First-principles data

[DFT-HSE06] RuBi2Ba3O9 (space group P-1): computed E_g = 1.3 eV